First-principles data

amorphous In-Ga-Zn-O (In:Ga:Zn = 4:1:1), O atom (bonded to 3 In and 1 Zn at 2.00 to 2.17 Å), pristine, quenched model 6 by HSE06 on r2SCAN geometries (remark: such values missed their lab check; a learned potential made the glass) -> NQCC C_Q for ¹⁷O 2.00 MHz
amorphous gallium-zinc oxide (1:1 Ga:Zn), O atom (bonded to 3 Ga; 3.61 Å from the defect) at interstitial H (charge -1; as H on metal; nearest metals Zn at 1.6 Å, Zn at 2.0 Å, Zn at 3.2 Å, Ga at 3.2 Å and Zn at 3.5 Å) by LAK on r2SCAN geometries (remark: such values missed their lab check; a learned potential made the glass; usually not the lowest form at this charge) -> NQCC C_Q for ¹⁷O 5.31 MHz
amorphous indium-zinc oxide (1:5 In:Zn), O atom (bonded to 2 In and 2 Zn; 3.81 Å from the defect) at an O vacancy holding one H (charge +1; as H on metal; the missing O was bonded to 1 In and 3 Zn; nearest metals Zn at 2.1 Å, Zn at 2.2 Å, Zn at 2.4 Å, In at 2.4 Å and Zn at 3.1 Å) by HSE06 on r2SCAN geometries (remark: such values missed their lab check; a learned potential made the glass; the sign means little, as η is near 1) -> NQCC C_Q for ¹⁷O -2.31 MHz
amorphous indium-gallium oxide (2:1 In:Ga), O atom (bonded to 1 In and 3 Ga; 3.35 Å from the defect) at interstitial H (charge -1; as H on metal; nearest metals In at 1.7 Å, In at 2.7 Å, In at 2.9 Å, In at 3.3 Å and In at 3.4 Å) by r²SCAN (remark: such values missed their lab check; a learned potential made the glass; usually not the lowest form at this charge; includes a lasting rearrangement of the glass) -> NQCC C_Q for ¹⁷O 3.09 MHz, electric field gradient asymmetry parameter 0.73